First-principles data

BEEF-vdW gives TiMoCu2 [Imm2] (lattice parameters set to TiMoAl2 values) a density of states within about 0.2 eV of the Fermi level of 1.239 states/eV per atom and a mean Fermi velocity of 1.743 10⁵ m/s.

rev-vdW-DF2 gives W2NiAl3 [R-3m] (uniaxial strain ∥ [0001]: -4.5%) a density of states within about 0.2 eV of the Fermi level of 0.391 states/eV per atom, an energy relative to the unstrained cell of 38.21 meV/atom and a uniaxial stress, positive in tension of -20.30 GPa.

DFT-PBEsol predicts that ordered YTaGe0.5Si0.5 [P4mm] has a density of states within about 0.2 eV of the Fermi level of 0.985 states/eV per atom, an elastic constant C11 of 143.3 GPa, an elastic constant C12 of 144.3 GPa, an elastic constant C13 of 68.26 GPa, an elastic constant C33 of 199.5 GPa and an elastic constant C44 of 66.98 GPa.

TPSS predicts that WNi3In2 [P4/mmm] (lattice parameters set to WNi3Mg2 values) has a density of states within about 0.2 eV of the Fermi level of 0.654 states/eV per atom.

HISS gives ZrOsSi [P-62m] (lattice parameters set to ZrOsGe values) a density of states within about 0.2 eV of the Fermi level of 0.383 states/eV per atom.

HISS gives HfV2Si6 [C222] a density of states within about 0.2 eV of the Fermi level of 0.203 states/eV per atom.

mBEEF gives MgPt2Ni [Cmmm] (+6.75% [010]/[100] shear strain) a density of states within about 0.2 eV of the Fermi level of 0.549 states/eV per atom, a mean Fermi velocity of 4.802 10⁵ m/s, a spin polarisation near the Fermi level of -37.37 %, a largest spin moment on one atom of 0.904 μB, an energy relative to the unstrained cell of 25.20 meV/atom and a shear stress of 8.266 GPa.

rev-vdW-DF2 gives ordered Hf0.5Zr0.5SeTe [C2/m] (under biaxial strain of -2.4% in the (100) plane) a density of states within about 0.2 eV of the Fermi level of 0.189 states/eV per atom.

hybrid DFT (HSE06) predicts that Nb3Ru2Cu [P4/mmm] has a density of states within about 0.2 eV of the Fermi level of 0.739 states/eV per atom.

SCAN+rVV10 predicts that Ni3Ga2Zn [P-3m1] has a density of states within about 0.2 eV of the Fermi level of 0.480 states/eV per atom.

TPSS gives Mg6CuGa2 [P-62m] a density of states within about 0.2 eV of the Fermi level of 0.386 states/eV per atom.

DFT-PBEsol predicts that TiNbRuAl5 [P4/mmm] has a density of states within about 0.2 eV of the Fermi level of 0.683 states/eV per atom, a shear modulus (Hill average) of 69.17 GPa, a Young's modulus (Hill average) of 178.4 GPa, an elastic constant C11 of 196.6 GPa, an elastic constant C12 of 140.5 GPa and an elastic constant C13 of 96.96 GPa.

rVV10 gives hexagonal Sb2Te [P-3m1] a density of states within about 0.2 eV of the Fermi level of 0.058 states/eV per atom.

r²SCAN+rVV10 predicts that La2Pt2Al [Immm] (on the lattice of La2Ni2Al) has a density of states within about 0.2 eV of the Fermi level of 0.604 states/eV per atom.

r²SCAN+rVV10 predicts that W3Mo5 [P4/mmm] (remark: doubtful) has a density of states within about 0.2 eV of the Fermi level of 0.440 states/eV per atom.

DFT-PBEsol gives Ir2RhZn [Pmm2] a density of states within about 0.2 eV of the Fermi level of 0.869 states/eV per atom, a mean Fermi velocity of 3.426 10⁵ m/s, a shear modulus (Hill average) of 119.1 GPa, a Young's modulus (Hill average) of 312.7 GPa, a Drude plasma energy (mean over directions) of 5.143 eV and a resistivity times mean free path, ρλ (mean over directions) of 8.441 10⁻¹⁶ Ω m².